KCaH3 (Pnma) by DFT (r2SCAN) -> magnetic moment 0.0 μB per atom
Hg₂NbCl₇ (Cm, no. 8) by r2SCAN+rVV10 -> magnetic moment 0.0 μB per atom
AlNbV2O9 (C2/m) by DFT (r2SCAN) -> magnetic moment 0.0 μB per atom
cadmium(II) chloride (CdCl₂) (R3̄m, no. 166) by r2SCAN+rVV10 -> magnetic moment 0.0 μB per atom